| compound | symmetry | case | method | result |
|---|---|---|---|---|
| YTiSn | P4/nmm | on the lattice of YTiGe | LDA | density of states within about 0.2 eV of the Fermi energy 1.096 states/eV per atom |
| calcium tungsten oxide | I41/a, tetragonal | - | LDA | computed direct band gap 3.988 eV |
| GaN2Y | P3m1, trigonal | (11-20) biaxial strain, ε = -0.75% | PBEsol | length of lattice vector a 3.507 Å; length of lattice vector c 5.409 Å; mass per unit volume 5.338 g/cm^3; average nearest-neighbor distance ⟨dNN⟩ 2.012 Å; shortest bond length from N to its first coordination sphere 1.911 Å; maximum first-shell N–neighbour separation r_max 2.303 Å |
| ZrTaAl2 | P4/mmm | - | PBEsol | average volume per atom 17 Å³ per atom |